compound, space group, functional, remark, ΔH_f [eV atom⁻¹]
IrKCs2O6, Fm-3m, r2SCAN meta-GGA, -, -1.13
Cu2SbTe, P-6m2, WC, -, 0.02
Nb2CaBaB8, Immm, r2SCAN+SOC, -, -0.42
SnPt3Ti3Si2, Imm2, r2SCAN meta-GGA, -, -1.00
Sn2GeSe2S, Cm, DFT-LDA, doubtful: it includes the strain energy of another functional's geometry, -0.38
GaNaSbH, P3m1, GGA-PBEsol, -, -0.23
NbAu3Se2STe, Cm, WC, doubtful: it includes the strain energy of another functional's geometry, -0.29
Al2In2PAs3, P-4m2, PBEsol+D3(BJ)-ATM, -, -0.25